[PBEsol+DMFT at 600 K with a fixed double counting] CoNi2Cu2 (R-3m), double counting: fixed, bands: pbesol, kelvin: 600: magnetic ions' share of the states at the poorer edge of the gap by DMFT, taken as 0 if there is no gap or a wide band sets it = 0.00 %
[r²SCAN+rVV10] triclinic Si3As2S3 (#2): volume = 23.5 Å³/atom
[r²SCAN+DMFT at 600 K with a fixed double counting] orthorhombic TiW3 (#71): magnetic ions' share of the states at the poorer edge of the gap by DMFT, taken as 0 if there is no gap or a wide band sets it = 0.00 %
[r²SCAN] tetragonal BaO2 (I4/mmm): shear modulus = 40 GPa, Young's modulus = 102 GPa
[r²SCAN] V2CuSn (P4mm): density = 7.70 g/cm³, energy above competing phases = 146 meV/atom, cohesive energy = 4.11 eV/atom, states at Fermi level = 0.24 per eV per atom
[r²SCAN] ScHf2TiFe4Sn4 (Pm): bulk modulus = 101 GPa
[r²SCAN+rVV10] monoclinic SnTa4WO14 (#9), no spin: density = 8.46 g/cm³, cohesive energy = 7.07 eV/atom
[r²SCAN] Cu2ScAlO4 (P3): energy of formation = -2.38 eV/atom